Simulation summary

Compound & Case & Theory & Number of unpaired electrons (n$_α$ − n$_β$) at r = 0.35 Å & Number of unpaired electrons (n$_α$ − n$_β$) at r = 0.4 Å & Number of unpaired electrons (n$_α$ − n$_β$) at r = 0.45 Å & Number of unpaired electrons (n$_α$ − n$_β$) at r = 0.9 Å & Number of unpaired electrons (n$_α$ − n$_β$) at r = 1 Å & Number of unpaired electrons (n$_α$ − n$_β$) at r = 1.1 Å \\
\hline
Rh + Pd system (two neutral atoms in free space) & lowest-lying state found, unrestricted orbitals & scalar-relativistic r²SCAN & 5 & 3 & 5 & 3 & 3 & 3 \\